crystal	symmetry	system	functional	remark	result
ScAgSn (112̄0) surface	P6̄m2	7.0 Å film	r2SCAN	-	absorptance of the freestanding film at 589 nm 11.83 %; absorptance of the freestanding film at 193 nm 8.211 %
RhCo₂Al₄	R3̄m	-	PET-OMat-S (machine-learned potential)	-	B0 143 GPa
Ba₂MgAu₆Al (101̄0) surface	R3̄m	7.9 Å film	HSE06	-	average DOS within approximately ±0.2 eV of the Fermi level 0.300 states/eV per atom
InGaAlN3	Cc	Hg substituting for In, 1 in 6	r2SCAN	-	total magnetization of the cell 1 μB; largest local spin magnetic moment μ_spin 0.478 μB
rock-salt MnN	Fm3̄m	-	PBEsol+DMFT	not the ground state	maximum PM-phase persistent d-shell moment 3.732 μB; largest equal-time local magnetic moment of any d shell 3.905 μB
CaAuGa	-	(100) surface slab, about 8 Å thick (on the ordered crystal's own axes)	r2SCAN	-	calculated energy gap 0.0 eV
Mo₇Ag	C2/m	-	HISS	-	average DOS within approximately ±0.4 eV of the Fermi level 0.442 states/eV per atom
In₂SSeTe	Cm	-	rVV10	-	average DOS within approximately ±0.2 eV of the Fermi level 0.298 states/eV per atom
Sc₂GaAlN₄	Pm	Zn-on-Ga substitution, 1 in 4	r2SCAN	-	total magnetization of the cell 1 μB; largest local spin magnetic moment μ_spin 0.412 μB
W₂MoTe₆	P6̄m2	Bi-on-Mo substitution, 1 in 4	r2SCAN+rVV10	-	lattice parameter a 3.577 Å; lattice parameter c 22.21 Å; ⟨dNN⟩ (dopant site, 6-fold coordination) 3.007 Å; per-atom volume change ΔV/V0 3.004 %
TiMo₃S₅Se₃	P3m1	P-on-Se substitution (site 3 of 3), 1 in 9	MS-B86bl	-	average DOS within approximately ±0.4 eV of the Fermi level 0.241 states/eV per atom
Co₈Cu	I4/mmm	-	HSE06	-	magnetic moment per atom 1.7 Bohr magnetons per atom
Nb₄Au (001) surface	C2/m	16.2 Å film	LDA	-	average DOS within approximately ±0.2 eV of the Fermi level 0.989 states/eV per atom
Sr₂CeO₄ (010) surface	Pbam	15.4 Å film	HISS+SOC	-	calculated energy gap 4.5 eV
CeTiGe	P4/nmm	-	r2SCAN	doubtful: it includes the strain energy of another functional's geometry	heat of formation -0.7 eV per atom
SnGe₃	R3̄m	neutral Ge-on-Sn antisite, 32-atom cell, Ge-rich	r2SCAN+SOC	-	E_f 0.1 eV